{"formula": "CaCuIn2", "sg": "Cmcm", "xc": "r²SCAN", "phonon energy ħω below which 50% of the resistivity ρ(77 K) arises [meV]": 10}
{"formula": "Th2N2S", "sg": "P-3m1", "case": "at 300 K", "xc": "r²SCAN", "median mean free path (MFP) of heat-conducting phonons [nm]": 73, "median group speed of heat-conducting phonon modes [km/s]": 2.3, "median lifetime of the phonons responsible for heat conduction [ps]": 32}